First-principles data

1. tetragonal Ti5Pd intermetallic (space group P4/mmm, No. 123), neutral Ti interstitial (Ti_i), supercell size: 24 atoms: r²SCAN electronic DOS in a window of about ±0.4 eV centered on the Fermi energy 1.037 states/eV per atom
2. Sc4GaN5 (space group Immm), (010) surface, 6.7 Å film: MACE-MPA-0+D3(BJ) (machine-learned potential) specific surface energy 1.71 J/m2
3. Cd2SnGeAs4 (space group I-42m): HSE (remark: doubtful: it includes the strain energy of another functional's geometry) heat of formation -0.14 eV atom⁻¹
4. tetragonal InAl5 intermetallic (space group P4/mmm, No. 123), (110)-oriented surface, 4.2 Å thick film: GAM (remark: doubtful) electronic DOS in a window of about ±0.2 eV centered on the Fermi energy 0.517 states/eV per atom
5. tetragonal Sc2AgZn intermetallic (space group P4/mmm, No. 123), Ti atom occupying a Sc lattice site (TiSc), 1 in every 16 substituted: r²SCAN electronic DOS in a window of about ±0.4 eV centered on the Fermi energy 0.736 states/eV per atom, spin polarisation near the Fermi level 3.61 %, total spin moment ms of the cell 2.097 μ_B, maximum atom-resolved spin moment 1.405 μ_B
6. LaMn6Sn4Ge2 (space group P6/mmm): MACE-MPA-0 (machine-learned potential) elastic modulus C44 57.47 GPa, polycrystalline Poisson's ratio ν (Hill average) 0.200, vL (polycrystal) 4.469 km/s, transverse sound velocity vt of the polycrystalline aggregate 2.736 km/s, Debye temperature from elastic wave velocities 345.9 K
7. triclinic aluminum gallium bismuth sulfide (Al3GaBi4S8) (space group P-1, No. 2): MACE-MPA-0 (machine-learned potential) mean atomic volume 22.7 Å³/atom
8. cubic Ir7In intermetallic (space group Fm-3m, No. 225), neutral B interstitial defect (B_i), supercell size: 32 atoms: vdW-DF-cx electronic DOS in a window of about ±0.4 eV centered on the Fermi energy 0.803 states/eV per atom
9. trigonal Zr4Mg2CN (space group P-3m1, No. 164), neutral N vacancy defect (VN), supercell size: 32 atoms: r²SCAN electronic DOS in a window of about ±0.4 eV centered on the Fermi energy 0.633 states/eV per atom
10. monoclinic Cu2SiTe3 (space group Cc, No. 9): GGA-PBEsol minimum interatomic distance 2.521 Å
11. tetragonal TiNiCu2 intermetallic (space group P4/nmm, No. 129), (001)-oriented surface, 10.4 Å thick film: DFT-LDA electronic DOS in a window of about ±0.2 eV centered on the Fermi energy 0.695 states/eV per atom
12. PbClI (space group P4/nmm): r2SCAN+rVV10 heat of formation -1.23 eV atom⁻¹
13. rhombohedral platinum sulfide (Pt2S3) (space group R-3m, No. 166), neutral Pt vacancy defect (VPt) (3-fold site), 40-site supercell, μ_Pt at the Pt-rich limit: rVV10 E_form 2.26 eV
14. tetragonal indium gallium telluride (In5Ga3Te8) (space group I4/mmm, No. 139), neutral In vacancy defect (VIn) (site 2 of 2), 32-atom supercell, referenced to the pure elements: vdW-DF2 (remark: doubtful: it includes the strain energy of another functional's geometry) E_form 0.33 eV
15. In2Cu2Sn (space group C2/c): GGA-PBEsol Debye temperature from elastic wave velocities 232.3 K
16. orthorhombic PtAg intermetallic (space group Pmmn, No. 59), (010)-oriented surface, 7.1 Å thick film: GGA-PBEsol calculated VBM–CBM gap 0.00 eV
17. SrAuZnSi2 (space group I-4m2): GGA-PBEsol electronic DOS in a window of about ±0.4 eV centered on the Fermi energy 0.228 states/eV per atom
18. orthorhombic lithium manganese bromide (Li2MnBr4) (space group Cmmm, No. 65), Pt atom occupying a Li lattice site (PtLi), 1 in every 8 substituted: r²SCAN lattice parameter along the a axis 7.946 Å, b 10.98 Å, c-axis length 3.909 Å, ⟨d⟩ from the doped site to its 6 NNs 2.833 Å, per-atom volume change ΔV/V0 2.258 %
19. tetragonal rubidium cobalt selenide (RbCo2Se2) (space group I4/mmm, No. 139), (101)-oriented surface, 11.0 Å thick film: GGA-PBEsol specific surface energy 0.62 J/m2
20. tetragonal RuNi4 intermetallic (space group I4/m, No. 87), neutral Ni vacancy defect (VNi), supercell size: 30 atoms: r²SCAN electronic DOS in a window of about ±0.4 eV centered on the Fermi energy 1.507 states/eV per atom
21. orthorhombic indium gallium arsenide (In2GaAs3) (space group Cmc2_1, No. 36), (100)-oriented surface, 4.1 Å thick film: GGA-PBEsol IP 5.37 eV
22. tetragonal Ti2Cr intermetallic (space group I4/mmm, No. 139): HSE (remark: doubtful: it includes the strain energy of another functional's geometry) heat of formation 0.41 eV atom⁻¹
23. Cu2ZnSnSe4 (space group I-42m), Te substituting for Cu, 1 in 8: r²SCAN substitution energy 2.40 eV
24. Cu2SiS3 (space group Imm2), (100) surface, 10.9 Å film: MS0 IP 5.31 eV